{"formula": "RuPb₃O₆ (ruthenium lead oxide)", "sg": "No. 36", "case": "neutral H in an interstitial position, supercell of 40 atoms", "xc": "DFT-HSE06", "calculated widest gap near the Fermi level [eV]": 0.915, "calculated gap between filled and empty levels [eV]": 0.915, "net spin moment of the cell [μB]": 7, "largest spin moment on one atom [μB]": 0.927}
{"formula": "HfSb₃ (hafnium antimonide)", "sg": "No. 63", "xc": "PET-OMat-S (machine-learned potential)", "volume [Å³ per atom]": 25}
{"formula": "Ti₂NbGe (titanium niobium germanide)", "sg": "No. 11", "xc": "PET-MAD-S 1.6 (machine-learned potential)", "energy of formation [eV per atom]": -0.4}
{"formula": "BaZnSn2", "sg": "Cmcm", "case": "(001) surface, 9.5 Å film", "xc": "DFT-HSE06", "work function [eV]": 3.5}